beta-Ti3Au (Pm-3n), As at the Au position, site fraction 1/8 by OFR2 (remark: doubtful: it includes the strain energy of another functional's geometry) → ΔE_sub -0.73 eV